Computed values

compound, case, functional, remark, nuclear quadrupole coupling constant C_Q of ¹⁷O [MHz]
amorphous InGaZnO4 of low density (4.75 g/cm³), "O atom (bonded to 1 In and 3 Zn; 3.02 Å from the defect) at an O vacancy holding one H (charge -1; as H on metal; the missing O was bonded to 1 Ga and 2 Zn; nearest metals Ga at 1.8 Å, Zn at 2.3 Å, Zn at 2.7 Å, In at 3.1 Å and Ga at 3.8 Å)", LAK on r2SCAN geometries, "such values missed their lab check; a learned potential made the glass; metals trap two of the electrons, and in HSE06 such forms are almost never as stable as charge +1", -1.80